{"compound": "MnVB6", "space_group": "Cm", "method": "WC", "remark": "doubtful: it includes the strain energy of another functional's geometry", "E_mix (ref. VB3 and MnB3, both C2/m) [meV/atom]": 9.759}